Calculated properties

Within GGA-PBEsol, the (21-31) surface of Sc3HfIrPt3BiSb3 [R3m] (remark: may be polar) is found to have a specific surface energy of 1.58 J m⁻². Within r²SCAN, the (42-3) surface of Cr5S8 [C2/m] is found to have a specific surface energy of 0.66 J m⁻².